Calculated properties

N12 predicts that MoGa₂SbO₈ (Cmmm, No. 65) (remark: not the ground state) has a net magnetization of 0.08 μ_B/atom.